Simulation summary

| Crystal | Space group | Functional | Remark | E_mix (ref. In4GaP5 and Al4GaP5, both R3m) [meV per atom] |
|---|---|---|---|---|
| Al7InGa2P10 | Pm | HSE03 | doubtful: it includes the strain energy of another functional's geometry | 4.360 |